When Cl replacing O (2-fold site) in sodium cadmium vanadium oxide NaCdVO<sub>4</sub> [Cmcm, no. 63] (sublattice concentration 1/16) is calculated with r²SCAN+rVV10, the total spin moment m<sub>s</sub> of the cell is 1 μ_B. When Ga replacing Ge in V<sub>4</sub>GeSe<sub>8</sub> [F-43m, no. 216] (sublattice concentration 1/4) is calculated with PBEsol (remark: doubtful), the total spin moment m<sub>s</sub> of the cell is 17.07 μ_B. When As replacing Te in CsRbTeSe [P3m1, no. 156] (sublattice concentration 1/9) is calculated with PBEsol (remark: doubtful: the moment doesn't fit the electron count, so bands are partly filled on this k-mesh), the total spin moment m<sub>s</sub> of the cell is 1.192 μ_B and the maximum spin magnetic moment on a single atom is 0.360 μ_B. We ran LDA on S replacing F (site 4 of 5) in sodium zirconium vanadium fluoride NaZr<sub>2</sub>VF<sub>11</sub> [C2/m, no. 12] (sublattice concentration 1/22) and found that its total spin moment m<sub>s</sub> of the cell is 5 μ_B and its maximum spin magnetic moment on a single atom is 2.239 μ_B. When Co substituting for Ag (site 2 of 2) in Ag3PS4 [Pmn21] (1 in 12) is calculated with PBEsol, the total spin moment m<sub>s</sub> of the cell is 2 μ_B and the maximum spin magnetic moment on a single atom is 1.589 μ_B. We ran PBEsol on Te replacing P (site 2 of 2) in potassium sodium magnesium phosphide KNaMg<sub>2</sub>P<sub>2</sub> [P4mm, no. 99] (sublattice concentration 1/8) (remark: doubtful: the moment doesn't fit the electron count, so bands are partly filled on this k-mesh) and found that its total spin moment m<sub>s</sub> of the cell is 0.777 μ_B and its maximum spin magnetic moment on a single atom is 0.017 μ_B. When a neutral Fe-on-Ta antisite in barium iron tantalum oxide Ba<sub>2</sub>FeTaO<sub>6</sub> [Fm-3m, no. 225] (40-atom host supercell) is calculated with AM05 (remark: not the ground state; doubtful: the moment doesn't fit the electron count, so bands are partly filled on this k-mesh), the total spin moment m<sub>s</sub> of the cell is 22.33 μ_B and the maximum spin magnetic moment on a single atom is 3.944 μ_B. When Co replacing Ru in RuPdGa<sub>2</sub> intermetallic [Fm-3m, no. 225] (sublattice concentration 1/8) is calculated with PBEsol (remark: doubtful), the total spin moment m<sub>s</sub> of the cell is 0.409 μ_B. When Al substituting for Ni in BaSrNiMoO6 [F-43m] (1 in 4) is calculated with PBEsol (remark: doubtful: the moment doesn't fit the electron count, so bands are partly filled on this k-mesh), the total spin moment m<sub>s</sub> of the cell is 5.65 μ_B and the maximum spin magnetic moment on a single atom is 1.454 μ_B. We ran r2SCAN on Mo replacing Ta in tantalum oxide Ta<sub>2</sub>O<sub>5</sub> [Cmmm, no. 65] (x_Mo = 12.5%) and found that its total spin moment m<sub>s</sub> of the cell is 1 μ_B. When S substituting for O (6-fold site) in Fr3MnO4 [Imm2] (1 in 16) is calculated with N12, the total spin moment m<sub>s</sub> of the cell is 8 μ_B and the maximum spin magnetic moment on a single atom is 1.510 μ_B. We ran PBEsol on Sn replacing Nb in KNaLaNbO<sub>5</sub> [P4/nmm, no. 129] (sublattice concentration 1/4) and found that its total spin moment m<sub>s</sub> of the cell is 1 μ_B and its maximum spin magnetic moment on a single atom is 0.094 μ_B. When a neutral Al-on-Y antisite in yttrium cobalt aluminum sulfide Y<sub>3</sub>CoAlS<sub>7</sub> [P6<sub>3</sub>, no. 173] (24-atom host supercell) is calculated with r2SCAN, the total spin moment m<sub>s</sub> of the cell is 2 μ_B and the maximum spin magnetic moment on a single atom is 1.360 μ_B. When an oxygen dopant on a fluorine site (O$_{\mathrm{F}}$) in RhNaFr$_2$F$_6$ [Fm$\bar{3}$m] (1 in 18) is calculated with r²SCAN+D3(BJ), the total spin moment m<sub>s</sub> of the cell is 1 μ_B and the maximum spin magnetic moment on a single atom is 0.487 μ_B. When a neutral Br-on-Y antisite in a sheet of yttrium bromide YBr<sub>3</sub> (32-atom host supercell) is calculated with r²SCAN+rVV10, the total spin moment m<sub>s</sub> of the cell is 2 μ_B and the maximum spin magnetic moment on a single atom is 0.733 μ_B. When a neutral vacancy on the S sublattice (next to 1 Al, 2 Cr and 1 Zn) in zinc chromium aluminum sulfide ZnCrAlS<sub>4</sub> [Imma, no. 74] (28-atom host supercell) is calculated with r2SCAN, the total spin moment m<sub>s</sub> of the cell is 12 μ_B and the maximum spin magnetic moment on a single atom is 2.947 μ_B.